Computed values

PBEsol on HSE06 geometries run on wurtzite GaN (P63mc), Mn on Ga's site next to Zn on Ga's site, charge 0, spin 3/2, about Cs symmetry, nucleus: Ga with 4 N at 1.93 to 1.97 Å, 3.17 Å from the atom with the most spin, mean of 2 alike finished: ⁶⁹Ga quadrupole coupling constant = 10.8 MHz, atomic spin population (Voronoi partitioning) = 0.015 electrons